Calculated properties

| formula | space group | system | method | remark | result |
|---|---|---|---|---|---|
| InGaZnO4 | R3m | Pb_{In} center, on 1 of 4 sublattice sites | r²SCAN+rVV10 | doubtful: the k-mesh, or the interpolation on it, may be too coarse | net spin magnetic moment per cell 0.125 μB; maximum site-projected spin moment 0.026 μB |
| Sr3MgAg8 | Cm | neutral Sr_{i} center, simulation box of 36 atoms | optB88-vdW | doubtful: a label or description may not fit the structure that was computed | average DOS within approximately ±0.4 eV of the Fermi level 0.493 states/eV per atom |
| CaTlTeI | R3m | neutral V_{Ca} center, simulation box of 28 atoms | DD-RSH-CAM | doubtful: the k-mesh, or the interpolation on it, may be too coarse | net spin magnetic moment per cell 2 μB; maximum site-projected spin moment 0.364 μB |
| RbBrF6 | R-3m | (11-20) surface, 3.9 Å film | DFT (r2SCAN) | - | surface energy γ 0.11 J m⁻² |